First-principles data

* clean Ru(0001) compared with amorphous HfO₂ with an OH density of 6.7 nm⁻², initial uptake of bis(ethylcyclopentadienyl)ruthenium after the inhibitor butylphosphonic acid (100 Pa; a layer with a one-molecule gap in each cell wherever it stays), under 10 Pa of precursor: transition-state theory on optB88-vdW//r2SCAN+rVV10 (no better than guessing on published processes) (remark: r2SCAN+rVV10 missed its lab check on sticking probabilities; first steps on ideal surfaces, not a film's selectivity; one patch of a glass that a learned potential made; the limits are for a further step that takes 1 s or no time; this approach missed its lab check on selectivity; uptake on HfO2 is rough; uptake on Ru(0001) is rough) lower estimate of log10 of the relative uptake rate, Ru(0001) vs. HfO₂, at T = 250 °C -15.8, upper limit of the common logarithm of the uptake rate on Ru(0001) divided by that on HfO₂, 250 °C -5.7